1. Tl2Pb2Se3 (C2/m), (110) surface, 4.1 Å film: DFT (r2SCAN) CBM depth below vacuum 3.37 eV
2. iridium aluminum oxide (IrAlO4) (I41md), neutral nitrogen at an interstitial site, 48-atom cell: hybrid DFT (HSE06) density of electronic states g(E) within roughly 0.4 eV on either side of the Fermi level 0.158 states/eV per atom
3. Zn2WO4 (C2/c), (001) surface, 6.5 Å film: DFT (r2SCAN) (remark: doubtful: the cells may differ in a second way, such as a distortion that only some of them made, so their differences needn't come from the stated change) E_surf 0.86 J/m2
4. nickel selenide (NiSe2) (P-3m1), isolated sheet, 3 layers: rVV10 density of electronic states g(E) within roughly 0.2 eV on either side of the Fermi level 0.538 states/eV per atom
5. lanthanum vanadium platinum silicide (La2VPt3Si4) (P-4m2), zinc on the silicon site (site 2 of 3), 1 in 16: v2-sregTM (remark: doubtful) total spin magnetic moment of the cell 7.287 μ_B
6. ordered Al0.75Ga0.25SI (Cm): BEEF-vdW harmonic mean of the directional hole effective masses 0.878 mₑ, E_mix (ref. GaSI and AlSI, both Pmn21) 0.729 meV/atom
7. Y-Ir-Zn compound YIrZn (Cmcm), (100) face, 8.3 Å film: DFT-PBEsol E_surf 1.56 J/m2
8. delta-AuSn (P63/mmc): SCAN density of electronic states g(E) within roughly 0.4 eV on either side of the Fermi level 0.325 states/eV per atom
9. C6HfNb7Si2 (P3m1), phosphorus on the carbon site (site 2 of 6), 16.7% P: hybrid DFT (HSE06) density of electronic states g(E) within roughly 0.4 eV on either side of the Fermi level 0.330 states/eV per atom
10. As2MgPd7Sb2(100) surface (C2/m), 8.1 Å film: DFT-PBEsol density of electronic states g(E) within roughly 0.2 eV on either side of the Fermi level 0.398 states/eV per atom
11. NbS2Se2Sn (P-3m1), neutral sulfur self-interstitial, 24-atom cell: rVV10 density of electronic states g(E) within roughly 0.4 eV on either side of the Fermi level 0.311 states/eV per atom
12. ordered Cu3In0.5Ga0.5 (P-6m2), neutral gallium on the copper site (site 2 of 2), 24-atom cell, from the pure elements: BEEF-vdW (remark: doubtful: it includes the strain energy of another functional's geometry) ΔE_f 0.31 eV